First-principles data

Calculations on a surface N atom (bonded to Al, and to W of the adsorbate; accepting an H bond from N; level with the adsorbate-free surface's top heavy atom) beside the adsorbed product of the step N-H* + WF6 → N-WF5* + HF on AlN(10-10), with one NH2 on each top Al and one H on each top N (coverage 1.08 per nm²) with r²SCAN+rVV10 (remark: the product may have lower forms) yield a d(N–Al) of 1.83 angstrom, a surface–adsorbate N–W bond length of 1.77 angstrom and an accepted H-bond length (H···acceptor, N donor) of 2.37 angstrom.